crystal	space group	case	functional	computed width of the largest electronic gap close to E_F [eV]	computed energy gap between occupied and unoccupied states [eV]	net spin magnetization integrated over the cell [μB]	maximum local spin moment [μB]
monoclinic Ba₂SiO₂S₂	#11	As at the S position (5-fold site), 1 out of 8	DFT-HSE06	2.105	1.315	1	0.370
y-Y₂Si₂O₇	-	W at the Y position, 1 out of 8	DSH	5.309	5.309	3	1.808